Q: What does r²SCAN+U give for AgCrF6 [P-1]?
A: The phonon contribution to the Helmholtz free energy (T = 50 K) is 54 meV atom⁻¹, the phonon contribution to the Helmholtz free energy (T = 100 K) is 51 meV atom⁻¹, the phonon contribution to the Helmholtz free energy (T = 200 K) is 38 meV atom⁻¹, the phonon contribution to the Helmholtz free energy (T = 298 K) is 17 meV atom⁻¹, the phonon contribution to the Helmholtz free energy (T = 600 K) is -87 meV atom⁻¹ and the phonon contribution to the Helmholtz free energy (T = 1000 K) is -281 meV atom⁻¹.